Calculated properties

| crystal | symmetry | system | method | result |
|---|---|---|---|---|
| trigonal GeSi$_{2}$ | P3m1 | -2.4% [0001] uniaxial strain | PET-OMat-S (machine-learned potential) | volume 21.0 Å³ per atom |
| tetragonal RuCa$_{2}$N$_{2}$ | I4/mmm | - | LDA | density of states within about 0.2 eV of the Fermi level 0.548 states/eV per atom |
| Al4AsS3 | I4/mmm | +2.4% uniaxial strain along [001] | r²SCAN | density of states within about 0.2 eV of the Fermi level 0.312 states/eV per atom; energy relative to the unstrained cell 3.217 meV/atom; uniaxial stress, positive in tension 2.344 GPa |
| tetragonal Al$_{2}$ZnCoY | I4mm | - | HSE12s | volume 17.4 Å³ per atom |